Simulation summary

## Ba₂CrNbO₆ (Fm-3m), under uniaxial strain of +1.6% in the [111] direction, other dimensions fixed
HSE06 results
remark: not the ground state
computed bandgap energy: 3.32 eV